Computed values

CH$_3$CN on the (111) surface of nickel / rev-vdW-DF2 / change in zero-point vibrational energy (ZPVE) upon adsorption 0.02 eV / net Bader charge of the adsorbate -0.68 e / work function shift on adsorption at 1 adsorbate per 0.85 nm² -0.61 eV / highest-frequency harmonic mode of the adsorbate 3036 cm^-1
β-SiC, Y on the C site / G₀W₀@r²SCAN + r²SCAN relaxation energies (remark: a charge may not be stable; less sure for a partly filled d or f shell; a doubtful quasiparticle; not converged with the cell's size; not checked against measurements) / (+/2+) CTL above the VBM 1.88 eV
bare W(110), bis(tert-butylimido)bis(dimethylamido)molybdenum adsorbed on a full inhibitor layer of ethanol (bound by EtOH → C2H5O* + ½ H2; 6.7 per nm²), less one molecule per cell,, 1.48 nm² cell / r²SCAN+rVV10 (remark: not checked against measurements; the reference layer relaxed to a lower form) / molecular adsorption energy, E(surface + molecule) − E(surface) − E(molecule) -0.86 eV
α-quartz SiO$_2$ (space group P3$_2$21), Ga on the Si site adjacent to B on the Si site, charge -1, spin 1/2, about C1 symmetry, nucleus: O with 1 B at 1.44 Å and 1 Si at 1.60 Å, 2.31 Å from the atom with the most spin / DD-PBE0 on HSE06 geometries / ¹⁷O isotropic hyperfine coupling constant -5.62 MHz / anisotropic ¹⁷O hyperfine coupling constant b (A∥ = a + 2b) -8.56 MHz / ¹⁷O quadrupolar coupling constant C$_Q$ -6.28 MHz / net spin within the atom's Voronoi cell 0.043 electrons